## AuSn3Sb (P1, No. 1)
MS-PBEl results
electronic density of states near the Fermi level (within about 0.4 eV): 0.439 states/eV per atom

## LiCNS (Pnma), Se substituting for S, 1 in 16
PET-OMAD-S (machine-learned potential) results
substitution energy: 0.62 eV

## trigonal barium silicide, W dopant on a Ba site, substitution level 1/9
r²SCAN results
average bond length at the dopant site (6 nearest neighbors): 2.692 Å
volume change per atom: -2.572 %

## Hf4InC2Sb (P-6m2)
r²SCAN results
average volume per atom: 17.5 A^3/atom

## Sc5S7 (C2/m, No. 12)
r²SCAN results
electronic density of states near the Fermi level (within about 0.4 eV): 0.241 states/eV per atom

## ordered ZnS0.25Se0.25Te0.5 (Amm2, No. 38)
Stillinger-Weber (force field) results
average volume per atom: 24.9 A^3/atom

## Nb3VS12 (P1)
rev-vdW-DF2 results
formation energy per atom: -0.93 eV per atom

## BaGeP2 (I-42d), (110) surface, 10.2 Å film
r²SCAN results
ionization potential: 4.24 eV